At the LAK on r2SCAN geometries level, an O atom (bonded to 2 In and 1 Ga; 3.28 Å from the defect) at an O vacancy (charge 0; the missing O was bonded to 2 In and 1 Zn; nearest metals In at 1.7 Å, In at 2.0 Å, Zn at 2.6 Å, Ga at 3.4 Å and Ga at 3.7 Å) in amorphous InGaZnO4 (remark: such values missed their lab check; a learned potential made the glass) shows an electric quadrupole coupling constant C_Q of the O-17 nucleus of 4.04 MHz.